First-principles data

CuMgOF2 (space group P2/m, #10) by r²SCAN → largest site-resolved magnetic moment 0.61 Bohr magnetons, J_s 0.00 T, magnetic energy difference ΔE = E_other − E_FM (lowest-energy other order) -25 meV per magnetic atom